underdense amorphous InGaZnO4 of density 4.75 g/cm³, O atom (bonded to 1 In and 2 Ga at 1.84 to 2.25 Å), pristine, quenched model 3; r²SCAN (remark: such values missed their lab check; a learned potential made the glass); ¹⁷O NMR quadrupolar coupling parameter C_Q 5.24 MHz; EFG asymmetry parameter η 0.37